Simulation summary

SnGeSi2O8 (space group P1) by PW91 (remark: doubtful: it includes the strain energy of another functional's geometry) => E_mix (ref. GeSiO4 and SnSiO4, both C2) -6.343 meV per atom